- SiO2(101) (α-cristobalite, 4.9 single silanols/nm²), band of the free O-H stretch of hydrogen-bonded OH2 bonded to Y (one mode per cell) at the reacting site before the step Y-O-H* + HfCl4 → Y-O-HfCl3* + HCl (earlier: YCp3 binds at O-H and loses Cp as CpH, then H2O replaces the grafted group's Cp with OH, releasing CpH (twice)), cell area 1.6 nm²: r2SCAN+rVV10 (remark: not checked against measurements; one OH had gained or lost an atom beforehand, which the equation doesn't show; noisy force constants) infrared band strength per cell for out-of-plane polarisation 50 km/mol